Simulation summary

Calculations on the reactant complex of the gas-phase silylation InF3 + Si2Cl6 → In(SiCl3)F2 + SiCl3F (singlet) with ωB97X-D3(BJ) yield a Si–F distance (bond formed in the reaction) of 2.76 Å and a MBO(Si–F) for the bond formed during the reaction of 0.06.

Calculations on the reaction Cu(hfac)2* → Cu(hfac)* + hfac* on Al-terminated θ-CuAl2(001) precovered with 1.6 CH3CH(CH2)CH3 per nm² (1.83 nm² cell, hfac: hexafluoroacetylacetonate) with RPBE//rev-vdW-DF2 (remark: the surface itself rearranges; an adsorbed state may be short-lived; it may split as it lands; the layer has a lower arrangement that the search missed; the saddle has no imaginary mode on a rigid slab; the top lies below the separated reactants or products) yield a forward activation barrier from the adsorbed reactant of -0.02 eV.

Calculations on the reaction HF(g) → HF(surface, split or whole) on rearranged, otherwise clean β-Si₃N₄(0001) slab with HF adsorbed at an areal density of 1.3 nm⁻² (surface unit cell of 1.50 nm²) with r2SCAN+rVV10 (remark: not checked against measurements; its edge-sharing tetrahedra may be unusually reactive) yield a cumulative average reaction energy up to this coverage, starting from zero of -4.34 eV and an average reaction energy from 0.7 per nm² to this coverage of -4.35 eV.

Calculations on a C atom (bonded to 1 P at 1.80 Å and 3 Si at 1.91 to 1.92 Å; bonded to the added P; 1.4 Å into the 4H-SiC from the interface at the Si face (0001) of 4H-SiC) at a Si dangling bond (backed by three C) with P in place of the Si (charge +1; spin moment 1 μB; 0.9 Å into the 4H-SiC from the interface at the Si face (0001) of 4H-SiC) in a stack of SiO₂ on the basal planes of 4H-SiC with HSE06 ΔSCF (remark: atoms' shifts narrowly missed their lab check; one small model of the interface; the mean of any spin-split line) yield a C 1s binding energy shift with respect to the same atom without the defect of 1.39 eV.

With PBE0-D3(BJ)/SMD//B3LYP-D4, we obtain for Si–N bond cleavage in the silicon nitride cluster model Si(NH₂)F₂-NHSiH₃ by HF with H₃PO₄ in aqueous solution (3 more waters included explicitly, 1 mol dm⁻³ etchant with its components already associated, proceeds associatively) (remark: this method missed its lab check) a ΔG(separated reactants → reactant complex) at 25 °C of 25.0 kJ/mol, a G_rel of the 1st intermediate (adduct, T = 25 °C, referenced to separated reactants) of -38.1 kJ/mol, a G(TS2) − G(separated reactants) at 25 °C (TS2: Si–F formation + 2 H transfers) of 6.3 kJ/mol, a free energy of intermediate 2 (an adduct) with respect to the isolated reactants at 25 °C of -28.0 kJ/mol, a ΔG(TS3, 2 H transfers) vs. separated reactants at 25 °C of -28.0 kJ/mol and a G(INT3, adduct) − G(separated reactants) at 25 °C of -94.2 kJ/mol.

With rev-vdW-DF2, we obtain for SiHCl₂ on TaSi₂(101̄2) with Si termination and an Cl precoverage of 9.2 per nm² (1.53 nm² surface supercell) (remark: this method missed its lab check on clean surfaces; the surface itself rearranges; the layer rearranges into a higher form than its reference, and a lower one may exist; an adsorbed state may be short-lived; the layer has a lower arrangement that the search missed; may include a further rebuilding of the surface; the layer is metastable) a ΔEf (vs. HCl(g), SiH₄(g), H₂(g)) of -1.00 eV and a change in adsorbate binding energy from the clean surface (positive = weakened, negative = strengthened) of 1.46 eV.

With DFT-PBEsol, we obtain for a supported Pd_6 cluster on the θ-TaN(0001) surface with a complete NH layer in the next N positions (minimum-energy surface-parallel geometry) (remark: a lower flat form between the capping groups may have been missed; an idealized termination) a closest Pd···Pd contact within the cluster of 2.41 Å, a distance to the nearest surface H atom of 2.19 Å, a Q_Bader of the cluster of -0.49 e, a net Hirshfeld spin moment of the cluster of 0.0 Bohr magnetons and an energy to detach the cluster from the support with its shape held frozen (positive if bound) of 1.90 eV.

Calculations on an O atom (bonded to 1 Ga and 2 Zn; 2.71 Å from the defect) at an O vacancy with one H 3.1 Å away (charge -1; as H on metal; the missing O was bonded to 1 In, 1 Ga and 2 Zn; the metals nearest to the vacant site are In at 1.7 Å, In at 2.1 Å, Zn at 2.2 Å, Ga at 2.7 Å and Zn at 3.2 Å) in amorphous phase of In-Ga-Zn-O with 1:1:2 cation stoichiometry with DFT-r2SCAN (remark: not checked against measurements; a learned potential made the glass; metals trap two of the electrons, and in HSE06 such forms are almost never as stable as charge +1; includes a lasting rearrangement of the glass; without the cell's charged background, about 0.2 eV higher per unit of positive charge; with the core hole its sign may differ) yield an O 1s XPS binding energy shift (initial-state approximation) referenced to the mean of all O sites in the defect-free film of -0.24 eV and an initial-state ΔBE(O 1s) vs. the same atom without the defect of 0.43 eV.

With DFT-r2SCAN, we obtain for ZnTe (F-43m) with Al on 1.56% of the Zn sites (2.8×10²⁰ cm⁻³) (periodic array of neutral dopants, at the undoped r2SCAN+rVV10 lattice, no spin-orbit coupling) (remark: the same calculation in HSE06 missed its lab check) a calculated energy gap change of the dopant-free host with an equal number of excess electrons in a homogeneous neutralizing background of -0.004 eV.

With LAK on r2SCAN geometries, we obtain for an O atom (bonded to 2 Ga and 1 Zn; 3.03 Å from the defect) at an O vacancy holding two H (charge +2; as one H on metal and a hydroxyl; the missing O was bonded to 1 In, 1 Ga and 2 Zn; nearest metals Zn at 1.9 Å, Zn at 2.0 Å, Ga at 2.2 Å, In at 2.4 Å and Ga at 3.5 Å) in amorphous In-Ga-Zn oxide (In:Ga:Zn = 1:4:1) (remark: such values missed their lab check; a learned potential made the glass; the structure isn't a minimum in HSE06) a ¹⁷O quadrupolar coupling constant C_Q of 3.53 MHz.

With DFT-HSE06, we obtain for Lu on Hf's site next to W on Hf's site in monoclinic HfO2 (P21/c) (charge -1, spin 1, about C1 symmetry, nucleus: Hf with 7 O at 2.04 to 2.24 Å, 3.4 Å from the atom with the most spin) a net unpaired spin inside the atomic Voronoi polyhedron of 0.003 electrons and a d-projected spin magnetization within the atom's PAW sphere of 0.002 electrons.

Calculations on an O atom (bonded to 1 Ga and 2 Zn; 3.60 Å from the defect) at interstitial H (charge -1; as H on metal; nearest metals Zn at 1.6 Å, Ga at 1.7 Å, Ga at 3.1 Å, Zn at 3.2 Å and Zn at 3.4 Å) in amorphous Ga-Zn oxide (Ga:Zn = 1:5) with LAK on r2SCAN geometries (remark: such values missed their lab check; a learned potential made the glass; usually not the lowest form at this charge) yield a ¹⁷O quadrupolar coupling constant C_Q of 3.92 MHz.

Calculations on an As vacancy near the interface of pseudomorphic In₀.₅Al₀.₅As on In₀.₅Ga₀.₅As(001) (9.5 Å into In₀.₅Ga₀.₅As from interface 2, local environment 2 Ga + 2 In) with DFT-HSE06 (remark: one site in one model; a metastable level; this method missed its lab check) yield a vertical transition level relative to the valence band maximum of In₀.₅Ga₀.₅As, q = +3 → +2 of 0.51 eV, a lattice relaxation energy following the vertical +3 → +2 transition of 0.51 eV and a mass-weighted structural difference between the equilibrium geometries in charge states +3 and +2 of 10.1 amu^½ Å.

With r2SCAN on HSE06 geometries, we obtain for the C_Al-Mg_Al complex in alpha-Al₂O₃ (charge +3, spin 3/2, about C1 symmetry, nucleus: O with 4 Al at 1.88 to 2.07 Å, 4.59 Å from the atom with the most spin) (remark: the ground state is unsure) an e²qQ/h for ¹⁷O of -2.61 MHz and a net unpaired spin inside the atomic Voronoi polyhedron of 0.253 electrons.

With HSE06 on r2SCAN geometries, we obtain for an O atom (bonded to 1 In, 1 Ga and 2 Zn at 1.86 to 2.27 Å) in amorphous phase of In-Ga-Zn-O with 1:3:2 cation stoichiometry (quenched structure 8, no defects) (remark: such values missed their lab check; a learned potential made the glass) a ¹⁷O quadrupolar coupling constant C_Q of 2.50 MHz.

Calculations on a K_Al center in 2H-AlN (charge -1, spin 1/2, about Cs symmetry, nucleus: Al with 4 N at 1.88 to 1.90 Å, 3.2 Å from the atom with the most spin, mean of 2 alike) with r2SCAN on HSE06 geometries (remark: the isotropic part lacks core polarization) yield an isotropic hyperfine parameter a for ²⁷Al of 1.20 MHz and a b(²⁷Al) = (A∥ − A_iso)/2 of 0.50 MHz.